vacant O site near the amorphous Al<sub>2</sub>O<sub>3</sub>/monolayer WSe<sub>2</sub> interface, distance to interface 2 = 4.9 Å, in a-Al<sub>2</sub>O<sub>3</sub>, Al coordination number 3 by r2SCAN+rVV10 (remark: one site in one model; not converged with the cell's size; a lower structure may be missing; the same calculation in HSE06 missed its lab check) => E<sub>t</sub> − E<sub>V</sub> (+2/0, ML WSe<sub>2</sub>) 1.02 eV
W vacancy near the h-BN/monolayer WSe<sub>2</sub> interface, distance 3.2 Å from interface 2 into the WSe<sub>2</sub> monolayer, site bonded to 6 Se atoms by r2SCAN+rVV10 (remark: one site in one model; one charge is only metastable; includes a wider rearrangement of the stack; the carrier is trapped on other atoms nearby; not converged with the cell's size; the same calculation in HSE06 missed its lab check) => E<sub>t</sub> − E<sub>V</sub> (-2/-3, ML WSe<sub>2</sub>) 1.72 eV